Computed values

[SevenNet-0 (machine-learned potential)] ordered NiGe0.25Si0.75 (Pmc21): frequency of the lowest Γ-point optical mode (negative values denote imaginary frequencies) = 67.74 cm-1
[GGA-PBEsol] CaMgGe (F-43m), (111)-plane biaxial strain: -3%: frequency of the lowest Γ-point optical mode (negative values denote imaginary frequencies) = 202.1 cm-1
[GGA-PBEsol] GaAlPAs (P3m1), (0001)-plane biaxial strain: -1%: frequency of the lowest Γ-point optical mode (negative values denote imaginary frequencies) = 50.32 cm-1
[PET-OMat-S (machine-learned potential)] Ni2HgSi (P4/mmm), pressurized to 12 GPa: frequency of the lowest Γ-point optical mode (negative values denote imaginary frequencies) = 84.92 cm-1
[GGA-PBEsol] half-Heusler NbCoSb, (001)-plane biaxial strain: +0.8%: frequency of the lowest Γ-point optical mode (negative values denote imaginary frequencies) = 189.9 cm-1
[PET-MAD-S 1.6 (machine-learned potential)] ordered Sn0.3125Si0.6875 (Pm): frequency of the lowest Γ-point optical mode (negative values denote imaginary frequencies) = 32.22 cm-1
[Stillinger-Weber (force field)] Zn6STe5 (P-4m2): frequency of the lowest Γ-point optical mode (negative values denote imaginary frequencies) = 40.01 cm-1
[MACE-MPA-0 (machine-learned potential)] RuNiAl2 (P4/mmm), applied [100]–[001] shear of +3%: frequency of the lowest Γ-point optical mode (negative values denote imaginary frequencies) = 149.5 cm-1
[GGA-PBEsol] L10 AuCu (P4/mmm): frequency of the lowest Γ-point optical mode (negative values denote imaginary frequencies) = 143.0 cm-1
[MACE-MPA-0 (machine-learned potential)] PdAs2 (Pa-3): frequency of the lowest Γ-point optical mode (negative values denote imaginary frequencies) = 85.28 cm-1
[GGA-PBEsol] trigonal kalsilite (KAlSiO4), (0001)-plane biaxial strain: -2%: frequency of the lowest Γ-point optical mode (negative values denote imaginary frequencies) = 31.27 cm-1, mean high-frequency relative permittivity = 2.514, directionally averaged long-wavelength refractive index = 1.586, optical birefringence (extraordinary minus ordinary) = 0.004 [experiment: unstrained KAlSiO4 (kaliophilite): refractive index 1.532 (at 589 nm, single tabulated index); unstrained KAlSiO4 (kalsilite, P63): size of the birefringence 0.005 (at 589 nm)]
[r²SCAN] anatase-type ZrO2 (I41/amd): frequency of the lowest Γ-point optical mode (negative values denote imaginary frequencies) = 134.0 cm-1, mean high-frequency relative permittivity = 4.122, directionally averaged long-wavelength refractive index = 2.030, optical birefringence (extraordinary minus ordinary) = -0.037 [experiment: ZrO2 (baddeleyite, P21/c): size of the birefringence 0.07 (greatest minus least index); ZrO2 (phase not stated): electronic permittivity 4.8 (from refractive index squared), refractive index 2.2 (at 633 nm)]
[Tersoff (force field)] wurtzite Si0.5Ge0.5 (P63mc), (11-20)-plane biaxial strain: +1.2%: frequency of the lowest Γ-point optical mode (negative values denote imaginary frequencies) = 126.6 cm-1
[GGA-PBE] AlBNP (P3m1): frequency of the lowest Γ-point optical mode (negative values denote imaginary frequencies) = 184.1 cm-1
[GGA-PBE] WPt (P4/mmm), uniaxial strain ∥ [110]: -3%: frequency of the lowest Γ-point optical mode (negative values denote imaginary frequencies) = 91.99 cm-1
[rev-vdW-DF2] MgTiSe3 (P4mm): frequency of the lowest Γ-point optical mode (negative values denote imaginary frequencies) = -25.85 cm-1
[GGA-PBE] YPb2TaO6 (Amm2): frequency of the lowest Γ-point optical mode (negative values denote imaginary frequencies) = 44.86 cm-1
[PET-OMat-S (machine-learned potential)] HfWN2 (Imm2): frequency of the lowest Γ-point optical mode (negative values denote imaginary frequencies) = 106.0 cm-1
[GGA-PBE] ordered Mg0.25Zn0.75Se (Cm): frequency of the lowest Γ-point optical mode (negative values denote imaginary frequencies) = 50.52 cm-1
[GGA-PBEsol] CuAu-type CuInSe2, (001)-plane biaxial strain: +1%: frequency of the lowest Γ-point optical mode (negative values denote imaginary frequencies) = 50.23 cm-1
[SevenNet-0 (machine-learned potential)] Ca2TiNbO6 (P4/mmm): frequency of the lowest Γ-point optical mode (negative values denote imaginary frequencies) = -202.5 cm-1
[GGA-PBE] tetragonal YOCl, applied [001]–[100] shear of +2.25%: frequency of the lowest Γ-point optical mode (negative values denote imaginary frequencies) = 82.88 cm-1, mean high-frequency relative permittivity = 4.257, directionally averaged long-wavelength refractive index = 2.063
[MACE-MPA-0 (machine-learned potential)] NiAs-type ZrTe (P63/mmc): frequency of the lowest Γ-point optical mode (negative values denote imaginary frequencies) = 127.8 cm-1
[GGA-PBEsol] CaMg2Bi2 (P-3m1): frequency of the lowest Γ-point optical mode (negative values denote imaginary frequencies) = 57.21 cm-1
[SevenNet-l3i5 (machine-learned potential)] Zr4GeO10 (R-3m): frequency of the lowest Γ-point optical mode (negative values denote imaginary frequencies) = -183.4 cm-1
[PBE+D3(BJ)] Cd2AsCl (P3m1): frequency of the lowest Γ-point optical mode (negative values denote imaginary frequencies) = 27.62 cm-1
[SevenNet-l3i5 (machine-learned potential)] WO3 (Pm-3m), +1.6% uniaxial deformation along [001], cell otherwise fixed: frequency of the lowest Γ-point optical mode (negative values denote imaginary frequencies) = -228.1 cm-1
[r2SCAN+rVV10] HfPtS2Se2 (Pm): frequency of the lowest Γ-point optical mode (negative values denote imaginary frequencies) = 68.55 cm-1
[r²SCAN] Ti2Pt2GeSi (P-4m2), (001)-plane biaxial strain: +1.5%: frequency of the lowest Γ-point optical mode (negative values denote imaginary frequencies) = 113.6 cm-1
[revPBE] cubic CsO4Cl (F-43m), (111)-plane biaxial strain: +1.2%: frequency of the lowest Γ-point optical mode (negative values denote imaginary frequencies) = 22.10 cm-1
[SevenNet-l3i5 (machine-learned potential)] NbMoN (P3m1): frequency of the lowest Γ-point optical mode (negative values denote imaginary frequencies) = 108.1 cm-1
[PET-MAD-S 1.6 (machine-learned potential)] CuGaSTe (R3m), uniaxial strain ∥ [0001]: +2%: frequency of the lowest Γ-point optical mode (negative values denote imaginary frequencies) = 55.36 cm-1